{"formula": "HCOOH adsorbed on Ru(10-15) precovered with 2.4 Me-amd per nm²", "case": "1.69 nm² cell, Me-amd: N,N'-dimethylacetamidinate", "xc": "optB88-vdW//rev-vdW-DF2", "remark": "the same calculation in rev-vdW-DF2 missed its lab check on clean surfaces; an adsorbed state may be short-lived; the clean surface's cell may differ in width", "change in adsorption energy from the clean surface (positive if weaker) [eV]": 0.45}